Computed values

Cu8Ni [I4/mmm]; DFT (r2SCAN); atomic volume 11 Å3/atom
Sc5Sb3S [P6_3/mcm]; DFT-PBEsol; density of states within about 0.4 eV of the Fermi energy 0.702 states/eV per atom; polycrystalline shear modulus in the Voigt-Reuss-Hill approximation 56.89 GPa; VRH Young's modulus 140.6 GPa; elastic constant C11 186.4 GPa; elastic constant C12 60.27 GPa; elastic constant C13 43.54 GPa
Al2NbTa2, slab model of the (100) surface, about 14 Å thick (on the ordered crystal's own axes), with In for the outermost Al; hybrid DFT (HSE06); work function Φ 4.4 eV
Rb2PdF5 [P4/mmm], neutral F vacancy (6-fold site), 32-atom cell; DFT (r2SCAN); density of states within about 0.4 eV of the Fermi energy 0.093 states/eV per atom